Q: What does RPBE//r2SCAN+rVV10 give for the reaction Zn(CH3)2(g) → ZnCH3* + CH3* (dissociative adsorption; ZnCH3 goes to the Sb atom and CH3 to the Al atom) at two bonded surface atoms (bare Al and bare Sb) on clean AlSb (110) (1.61 nm² surface cell) (remark: not checked against measurements)?
A: The precursor-state adsorption energy before reaction (negative = bound) is 0.16 eV and the product energy referenced to the separated reactants is -0.60 eV.